DFT results

According to r2SCAN, copper interstitial in amorphous Ni60Nb40 (largest interstitial voids as initial sites, relaxed, arithmetic mean over sites) (remark: a learned potential made the glass) has a Bader charge of Cu (at rest) of -0.49 e, a Bader volume of Cu (at rest) of 12.5 Å³, a magnetic moment of Cu (at rest) of 0.0 μB and a distance from Cu to its nearest atom (at rest) of 2.33 Å. At the r2SCAN+rVV10 level, one Cu atom on free-standing monolayer 1H-MoS2 with three empty S columns about one ring (where it lands) shows a Bader charge of Cu of -0.01 e, a Hirshfeld moment of Cu of 0.05 μB, a net spin moment of 1 μB and a shortest Cu-Mo distance of 2.53 Å. According to r2SCAN, copper interstitial in amorphous LaAlO3 (total cell charge -1, mean over cells of the lowest-energy site) (remark: a learned potential made the glass) has a Bader charge of Cu of -0.59 e and a net spin moment of 0 μB. At the r2SCAN+rVV10 level, one Cu atom on free-standing graphene with a single C vacancy whose 3 rim atoms are replaced by N (where it lands) shows a Bader charge of Cu of 0.70 e, a Hirshfeld moment of Cu of 0.00 μB, a net spin moment of 0 μB and a shortest Cu-N distance of 1.92 Å.